Task: estimate the r2SCAN+rVV10 result for a Br atom (in Br3Hf; bonded to Hf, and to Hf of the surface; one of 2 alike) of reacted HfBr4 (split into Br3Hf (on Hf and O) and Br (on Hf)) on hydroxylated m-HfO2(-111) with terminal and bridging OH coverages of 2.3 and 2.3 nm⁻² (coverage 0.76 per nm²) (remark: other products may be lower).
Answer: Br–Hf bond length 2.70 Å, Br–Hf bond length to the surface 2.84 Å and height above the topmost non-hydrogen atom of the adsorbate-free surface 1.1 Å

Task: estimate the r2SCAN+rVV10 result for a Br atom (in Br3Hf; bonded to Hf; one of 3 alike) of the adsorbed product of the step Si-H* + HfBr4 → Si-HfBr3* + HBr on Si(100)-(2×1), with one H on each dimer atom (coverage 0.85 per nm²) (remark: the product may have lower forms).
Answer: Br–Hf bond length 2.44 Å and height above the topmost non-hydrogen atom of the adsorbate-free surface 3.1 Å

Q: What does r2SCAN+rVV10 give for a Br atom (bonded to Hf; one of 4 alike) of gaseous hafnium tetrabromide (HfBr4) (isolated molecule)?
A: The Br–Hf bond length is 2.45 Å.